Calculated properties

[r²SCAN on HSE06 geometries] AlN, C–O defect pair (C_N–O_N), charge +1, spin 1/2, about C1 symmetry, nucleus: Al with 2 N at 1.86 to 1.87 Å, 1 C at 1.91 Å and 1 O at 1.96 Å, 1.91 Å from the atom with the most spin (remark: the isotropic part lacks core polarization): isotropic hyperfine parameter a for ²⁷Al = -34.6 MHz, ²⁷Al dipolar hyperfine coupling b (A∥ = a_iso + 2b) = 0.55 MHz